Simulation summary

zinc-blende boron nitride, Ta_{B} defect, charge +2
functional: PBEsol
remark: from a small supercell, whose images affect the defect strongly
Ta-N bond length (4 nearest N atoms): 1.85 Å
harmonic tantalum–nitrogen stretch constant for the 4 closest nitrogen atoms: 34.6 eV/Å²

Sc–Sc pair (neutral atoms, isolated), lowest electronic state found, spin-unrestricted
functional: scalar-relativistic r2SCAN
net number of unpaired electrons at 2 Å: 4
net number of unpaired electrons at 2.2 Å: 4

amorphous Ta2O5 capacitor with TiN(001) electrodes and 5.2 excess O atoms per nm², Ta atom (bonded to 4 O at 1.82 to 1.88 Å; 3.7 Å into the amorphous Ta2O5 from the electrode's outer plane) in a stack
functional: r2SCAN
remark: one small model of the interface
ground-state Bader charge of Ta: 2.92 e

rock-salt SnP (Fm-3m)
functional: PBEsol + Boltzmann transport with electron-phonon scattering
remark: the same calculation in r2SCAN missed its lab check on Hall coefficients for a constant mean free path
normal Hall coefficient at 295 K (low field, negative for n-type conduction): -2.00 ×10⁻¹⁰ m³/C
μ_Hall (T = 295 K, e-ph scattering only): 29 cm²/(V s)

Al2Sc (Fd-3m), Al_{Sc} defect
functional: PBEsol + dilute-defect thermodynamics
remark: not checked against measurements
effective formation energy at 300 °C in the stoichiometric crystal: 1.42 eV
Arrhenius formation energy at 300 °C in Al-rich material (0.2 at.% excess Al): 0.00 eV
Arrhenius formation energy at 300 °C in Sc-rich material (0.2 at.% excess Sc): 2.84 eV

HfO2 (Pca21), interstitial H, net spin 0 μB at charge +1 and 1 μB at charge 0
functional: HSE06
remark: one charge is never the lowest (negative U)
mass-weighted displacement ΔQ between charge states +1 and 0: 2.71 amu^½ Å
largest atom displacement on changing charge state, +1/0: 0.45 Å

aqueous half-reaction [SnF2(OH)2(H2O)2] + 2 H⁺ + 2 e⁻ ⇌ [SnF2(H2O)] + 3 H2O
functional: r2SCAN-D4/SMD//B3LYP-D4 with no outer waters
remark: the same calculation in ωB97M-V/SMD missed its lab check; the method's mean absolute error on like measurements is 0.26 V
E° vs SHE: 0.28 V

I-doped ZnO (P63mc, 2.78% of O sites substituted, 1.2×10²¹ cm⁻³), periodic array of neutral dopants, at the undoped r2SCAN lattice, no spin-orbit coupling
functional: HSE06 on r2SCAN geometries
remark: not checked against measurements
Fermi energy measured from the bottom of the conduction band: 1.204 eV

an isolated pair of neutral Hg atoms, lowest electronic state found
functional: scalar-relativistic r2SCAN
E(HOMO) at a distance of 1 Å: -7.23 eV
E(HOMO) at a distance of 1.1 Å: -5.97 eV
E(HOMO) at a distance of 1.2 Å: -6.04 eV
E(HOMO) at a distance of 1.3 Å: -5.10 eV
E(HOMO) at a distance of 1.4 Å: -4.35 eV
E(HOMO) at a distance of 1.5 Å: -4.02 eV

4H-carborundum (P6_3mc), B_{Si}–O_{C} complex, 4H polytype, charge 0, spin 1/2, on the hexagonal site of C and the quasi-cubic site of Si, about Cs symmetry, nucleus: Si with 1 O at 1.85 Å and 3 C at 1.85 to 1.86 Å, 3.6 Å from the atom with the most spin, mean of 2 alike
functional: HSE06
remark: rough, as it's sensitive to the k-mesh; the isotropic part lacks core polarization
smallest-magnitude principal value of the ²⁹Si hyperfine tensor: -13.6 MHz
²⁹Si hyperfine parameter A_2 (principal values ordered by magnitude): -14.3 MHz
²⁹Si principal hyperfine coupling constant of largest magnitude: -25.3 MHz

pristine Mo(110), ordered monolayer of the phosphonic acid C10H6F17O3P (R-PO(OH)2 → RPO3H* + ½ H2, R = 1H,1H,2H,2H-perfluorodecyl), 2.38 molecules per nm², 1 per cell
functional: BEEF-vdW on rev-vdW-DF2 geometries
remark: this kind of calculation missed its lab check; such changes were mostly too negative
work function change upon coating: -0.66 eV

amorphous-phase MoSi2, melt-quenched
functional: PBEsol
remark: a learned potential made the glass
typical distance from Mo to the nearest atom of the same element: 3.03 Å
typical nearest-neighbour distance from Mo to Si: 2.45 Å
typical distance from Si to the nearest atom of the same element: 2.45 Å